crystal & symmetry & system & functional & remark & bulk elastic modulus [GPa] \\
\hline
orthorhombic AuCuBa4Si6 & Fmm2 & - & PBEsol & - & 61 \\
monoclinic ordered Ga0.5Al0.5As & C2/m & - & PET-OMAD-S+D3(BJ) (machine-learned potential) & - & 65 \\
monoclinic KCsGe2H6 & Pm & - & r2SCAN & - & 11 \\
SrLa2SnO6 & R-3 & - & MACE-MPA-0 (machine-learned potential) & - & 81 \\
orthorhombic RhNb2 & Fmmm & - & r2SCAN & - & 208 \\
hexagonal Pd2Te & P6_3/mmc & - & PBEsol & - & 131 \\
tetragonal Al2Rh4FeMg & P4/mmm & - & PBEsol & - & 194 \\
monoclinic Co2Ni13 & C2/m & - & PET-OMat-S (machine-learned potential) & - & 199 \\
rhombohedral Ir3Al3Ti2 & R-3m & - & HSE06 & - & 195 \\
orthorhombic Ni4FeV & Cmmm & - & PBEsol & doubtful & 223 \\
AgCuCoSn & Pmmm & - & PET-OMat-S (machine-learned potential) & - & 116 \\
hexagonal AlTaHf & P6_3/mmc & - & MACE-MPA-0 (machine-learned potential) & - & 168 \\
monoclinic Ta3Si5Ge & C2 & - & r2SCAN & - & 190 \\
rhombohedral Ti3Te2Se & R32 & on the lattice of Zr3Te2Se & PET-OMat-S (machine-learned potential) & - & 45 \\
triclinic C6H14P4O4Te2 & P-1 & - & rVV10 & - & 11 \\
B6PBi3Sb2 & P3m1 & - & PBEsol & - & 98 \\
monoclinic Zn3Hg3S2Se4 & Cm & - & Stillinger-Weber (force field) & - & 67 \\
Au2Ag6Sb & Immm & - & PBEsol & - & 118 \\
orthorhombic SnAlZnSc & Pmmm & - & r2SCAN & - & 80 \\
Mg5Y3 & I4/mmm & - & MACE-MPA-0 (machine-learned potential) & - & 42 \\
monoclinic W2V & P2_1/m & - & PET-OMat-S (machine-learned potential) & - & 255 \\
cubic YLa6Se8 & Fm-3m & - & HSE06 & - & 64 \\
tetragonal InCs2H5 & P4/mmm & - & PBEsol & - & 17 \\
tetragonal Al3Ti2 & I4/mmm & - & EAM (force field) & doubtful: it relaxed to a cell whose proportions differ from the given one's by over 8% & 55 \\